Calculated properties

the reaction HCOOH* → CHOH* + O* on Rh(111) precovered with 1.9 acac per nm², 1.57 nm² cell, acac: acetylacetonate; harmonic transition-state theory on optB88-vdW//rev-vdW-DF2 (remark: the same calculation in rev-vdW-DF2 missed its lab check on clean surfaces' barriers; the barrier may be too high, as the path starts above the reactants' lowest state); log10(k_1/s⁻¹), forward step, T = 200 °C: 0.6; log10(k_1/s⁻¹), forward step, T = 300 °C: 2.6; log10(k_1/s⁻¹), forward step, T = 400 °C: 4.1; log10 of the reverse rate constant in s⁻¹ at 300 °C, per site at unit coverages: 5.6; log10 of the reactive uptake coefficient at 300 °C, excluding site blocking by the layer: -6.7
elementary step Ru(CH2CHCHCH2)(CO)3* + O* ⟶ Ru(CH2CHCHCH)(CO)3* + OH* on O-precovered Ru(0001) at 10.1 O per nm², periodic surface cell of 1.59 square nanometres; harmonic transition-state theory on optB88-vdW//rev-vdW-DF2 (remark: the same calculation in rev-vdW-DF2 missed its lab check on clean surfaces' barriers; a ligand is bound by another atom than usual; may be too fast, as any rise to the separated fragments isn't counted); log10 of the forward rate constant in site⁻¹ s⁻¹ at 200 °C and unit coverages: 1.2; log10 of the forward rate constant in site⁻¹ s⁻¹ at 300 °C and unit coverages: 3.8; log10 of the forward rate constant in site⁻¹ s⁻¹ at 400 °C and unit coverages: 5.7
dissociation of adsorbed MoO2Br2 into adsorbed MoOBr2 and O on C2H5-precovered Mo(110) (3.6 C2H5 per nm²), periodic surface cell of 1.12 square nanometres; harmonic transition-state theory on r2SCAN+rVV10//rev-vdW-DF2 (remark: the same calculation in rev-vdW-DF2 missed its lab check on clean surfaces' barriers; the layer rearranges into a higher form than its reference, and a lower one may exist; may be too fast, as any rise to the separated fragments isn't counted); log10(k_1/s⁻¹), forward step, T = 200 °C: 11.4; log10(k_1/s⁻¹), forward step, T = 300 °C: 11.6; log10(k_1/s⁻¹), forward step, T = 400 °C: 11.7; log10 of the reactive uptake coefficient at 300 °C, excluding site blocking by the layer: 0.0
dissociation of adsorbed CCOH into adsorbed CCO and H on Ir(100); harmonic transition-state theory on optB88-vdW//rev-vdW-DF2 (remark: the same calculation in rev-vdW-DF2 missed its lab check on barriers); log10(k_1/s⁻¹), forward step, T = 200 °C: 2.9; log10(k_1/s⁻¹), forward step, T = 300 °C: 4.8; log10(k_1/s⁻¹), forward step, T = 400 °C: 6.1; log10 of the reverse rate constant in s⁻¹ at 300 °C, per site at unit coverages: -1.2